Calculated properties

| formula | functional | remark | log10(kd/s⁻¹) for desorption at 200 °C | log10(kd/s⁻¹) for desorption at 300 °C | log10(kd/s⁻¹) for desorption at 400 °C |
|---|---|---|---|---|---|
| Al/Co-terminated CoAl(110) with adsorbed Al(C2H5)2Cl | detailed balance with unit sticking on r2SCAN+rVV10//rev-vdW-DF2 | the same calculation in rev-vdW-DF2 missed its lab check on binding energies; the slab's lower magnetic state isn't used | -2.8 | 0.8 | 3.3 |